DFT results

| Formula | Symmetry | System | Functional | Remark | Result |
|---|---|---|---|---|---|
| Rb2AgFeF6 | #225 | - | PBE | - | largest atomic moment 3.88 μB; magnetisation 0.00 T; lead of parallel spins over the best other order -14 meV per magnetic atom |
| YRu3P2 | P6/mmm | - | r²SCAN | - | magnetic moment 0.00 μB per atom |
| Tl2SiCl6 | #225 | - | DD-RSH-CAM with spin-orbit coupling | - | calculated excess of the least direct gap over the band gap by DD-RSH-CAM 0.76 eV |
| WFeSi | #62 | - | r²SCAN | - | volume 12.4 Å³ per atom |
| Dy3ZnC | #221 | - | r²SCAN+rVV10 | 4f moments left out | magnetic moment 0.21 μB per atom |
| Sr(OH)F | P3m1 | - | r²SCAN+rVV10 | - | density 3.34 g/cm³; cohesive energy 4.75 eV/atom |
| Sr2NiFeO6 | Fm-3m | transition: Curie | PBE force theorem | - | Curie-Weiss temperature by the force theorem 332 K; magnon bandwidth by the force theorem 46 meV; spin-wave stiffness by the force theorem 155 meV Å² |
| MgSn(BO3)2 | #148 | - | HSE06 | - | magnetic moment 0.00 μB per atom |
| CsLuSe2 | #194 | - | HSEsol | - | magnetic moment 0.00 μB per atom |
| Li2FeO4 | #122 | - | PBE | - | density 2.67 g/cm³; energy above competing phases 9 meV/atom; cohesive energy 4.42 eV/atom |
| CsFeF4 | #121 | - | r²SCAN | - | largest atomic moment 3.78 μB; magnetisation 0.41 T; lead of parallel spins over the best other order 0.0 meV per magnetic atom |
| gallium metaphosphate | #188 | - | r²SCAN | - | density 2.91 g/cm³; energy above competing phases 19 meV/atom; cohesive energy 5.23 eV/atom |